According to r2SCAN, Sn diffusing interstitially in TiSi2 (Cmcm) (cell edges ordered a < c < b) has a magnetic moment of Sn in the lowest-energy state of 0 μ_B, a relaxation volume Ω_rel of the lowest-energy state of 30.4 Å^3, a minimum Sn-Si distance in the ground state of 2.57 Å and a minimum Sn-Ti distance in the ground state of 2.67 Å.